Within ωB97M-V/C-PCM//B3LYP-D4, the aqueous cleavage of the Si-Si bond of Si(OH)3-SiH3 (a cluster model of silicon) by F⁻ (2 further explicit waters, etchant at 1 mol/L, associative path) (remark: this method missed its lab check) is found to have a ΔGPC relative to isolated reactants (T = 25 °C) of -91.6 kJ mol⁻¹. the aqueous Ge–Si oxidation reaction between H2O2 and the Ge(OH)2F–SiH3 molecular cluster model of SiGe (3 further explicit waters, etchant at 1 mol/L, multistep oxidation) was studied in PBE0-D3(BJ)/SMD//B3LYP-D4 (remark: this method missed its lab check), where its ΔGPC relative to isolated reactants (T = 25 °C) equals -404.7 kJ mol⁻¹. Within r²SCAN-D4/SMD//B3LYP-D4, the aqueous cleavage of the Si-O bond of Si(OPO(OH)2)(OSiH3)2-OSiH3 (a cluster model of SiO2) by HF with H3O⁺ (3 further explicit waters, etchant at 1 mol/L, its parts already together, associative path) (remark: this method missed its lab check) is found to have a ΔGPC relative to isolated reactants (T = 25 °C) of -7.0 kJ mol⁻¹. HF2⁻-induced splitting of In(OH)F(H2O)-NHIn(OH)2(H2O) (InN model cluster) at its In–N bond under aqueous conditions (3 further explicit waters, etchant at 1 mol/L, a path on which the metal first binds the new group) was studied in ωB97M-V/C-PCM//B3LYP-D4 (remark: this method missed its lab check; includes the metal's uptake of water; the metal may hold too few waters; forms with a further bridge, which can be much lower, were left out), where its ΔGPC relative to isolated reactants (T = 25 °C) equals -66.5 kJ mol⁻¹. Within LC-ωPBE-D3(BJ)/SMD//B3LYP-D4, aqueous-phase Si–O bond scission via O-attack of NH2OH on the SiO2 model cluster SiF3-OSi(OH)3 (3 further explicit waters, etchant at 1 mol/L, associative path) (remark: this method missed its lab check) is found to have a ΔGPC relative to isolated reactants (T = 25 °C) of -14.3 kJ mol⁻¹. Within PBE0-D3(BJ)/SMD//B3LYP-D4, Si–N bond cleavage in SiH(NH2)2-NHSiH3 (a cluster model of H-rich nitride or polysilazane) by OH⁻ in aqueous solution (3 further explicit waters, etchant at 1 mol/L, associative path) (remark: this method missed its lab check) is found to have a ΔGPC relative to isolated reactants (T = 25 °C) of -26.7 kJ mol⁻¹. hydrolytic Si–N scission by liquid H2O in a Si(OH)3-NH2 cluster representing silicon nitride (6 further explicit waters, in pure water, associative path) was studied in ωB97M-V/SMD//B3LYP-D4 (remark: this method missed its lab check), where its ΔGPC relative to isolated reactants (T = 25 °C) equals -34.8 kJ mol⁻¹. the aqueous cleavage of the Si-N bond of Si(NH2)2F-NHSiH3 (a cluster model of silicon nitride) by acid hydrolysis with H3O⁺ (6 further explicit waters, etchant at 1 mol/L, associative path) was studied in ωB97M-V/C-PCM//B3LYP-D4 (remark: this method missed its lab check), where its ΔGPC relative to isolated reactants (T = 25 °C) equals -93.0 kJ mol⁻¹.